UVC2 in Pnma was studied in r2SCAN+rVV10, where its formation enthalpy equals -0.49 eV/atom.

As measured, SiO2 (alpha quartz, P3121) has a formation enthalpy of -910.94 kJ/mol, or -3.1471 eV/atom. SiO2 in I-42d was studied in DFT-r2SCAN, where its formation enthalpy equals -3.01 eV/atom.

Within DFT-r2SCAN, Ca3Co2Sn7 in Cmmm is found to have a formation enthalpy of -0.33 eV/atom.

NiVTe2 in Pmna was studied in r2SCAN+rVV10, where its formation enthalpy equals -0.41 eV/atom.